Simulation summary

## (La, Ta) co-doped monoclinic HfO$_{2}$ (P21/c) with 6.25% La and 6.25% Ta on the cation sites, fully relaxed, single Hf$_{28}$La$_{2}$Ta$_{2}$O$_{64}$ SQS
GGA-PBEsol results
mean static permittivity (at fixed strain): 19.8
lowest principal static permittivity (at fixed strain): 16.1
middle principal static permittivity (at fixed strain): 20.7
highest principal static permittivity (at fixed strain): 22.8

## anatase TiO$_{2}$ supercell of 8 formula units with 2 Ti replaced by Sr and 2 O vacancies, most stable of the configurations tested, unstressed P$\bar{1}$ structure, axes as in ideal anatase with a ≤ b, single-domain constant-strain values at 0 K
r²SCAN+rVV10 with PBEsol's Born charges and ε∞ results
remark: this method missed its lab check; the anatase cell is probably only metastable; the anatase cell is partly reconstructed
mean static permittivity: 14.8
static permittivity along a: 15.0
static permittivity along b: 12.5
static permittivity along c: 16.8